Simulation summary

formula; symmetry; theory; (∂E_g/∂T)_V at T ≈ 300 K (fixed cell, r²SCAN phonons) [meV/K]
orthorhombic ScAl3C3; Pnma; r2SCAN meta-GGA; -0.001